Within DFT-HSE06, RbAg3Mg4Sb4 in I4mm (remark: doubtful: it includes the strain energy of another functional's geometry) is found to have an enthalpy of formation of -0.24 eV atom⁻¹. Ag2GaBTeSe3 in P1, #1 was studied in vdW-DF3-opt2 (remark: doubtful: it includes the strain energy of another functional's geometry), where its enthalpy of formation equals -0.18 eV atom⁻¹. Within PBEsol+D3(BJ), ordered GaSe0.25S0.75 in Cm, #8 is found to have an enthalpy of formation of -0.67 eV atom⁻¹. Within DFT-r2SCAN, Ag2ScAlO4 in P-3m1, #164 (superlattice period 1 + 1) is found to have an enthalpy of formation of -2.31 eV atom⁻¹.